Cu3Pt (Pm-3m) was studied in GGA-PBE, where its density equals 12.27 g/cm^3, its mean nearest-neighbour (NN) spacing equals 2.642 angstrom, its unit-cell parameter a equals 3.737 angstrom and its average nearest-neighbor distance at the 12-coordinate Cu site equals 2.642 angstrom. Measurements on it find a = 3.682 Å (ordered Cu3Au type). Rb4ZrSe4 (#215) ((110)-plane biaxial strain: -2%) was studied in GGA-PBEsol, where its density equals 3.828 g/cm^3, its mean nearest-neighbour (NN) spacing equals 2.935 angstrom, its shortest Zr nearest-neighbour distance equals 2.523 angstrom, its distance from zirconium to the furthest atom in its first coordination sphere equals 2.524 angstrom and its out-of-plane strain ε_⊥ for the (110) orientation equals 1.871 %. Within GGA-PBE, ordered Hf0.25Zr0.75Se2 (#115) is found to have a density of 6.205 g/cm^3, a mean nearest-neighbour (NN) spacing of 2.692 angstrom, a unit-cell parameter a of 4.640 angstrom, a cell parameter along the c axis of 13.47 angstrom and an average nearest-neighbor distance at the 2-coordinate Se site of 2.692 angstrom. indium fluoride (InF3) (#221) ((001)-plane biaxial strain: -1.2%) was studied in r²SCAN, where its density equals 4.095 g/cm^3, its mean nearest-neighbour (NN) spacing equals 2.055 angstrom, its shortest In nearest-neighbour distance equals 2.047 angstrom, its distance from indium to the furthest atom in its first coordination sphere equals 2.077 angstrom and its out-of-plane strain ε_⊥ for the (001) orientation equals 0.255 %. As measured, unstrained InF3 (hexagonal, R-3c) has a density of 4.39 g/cm³ (298 K).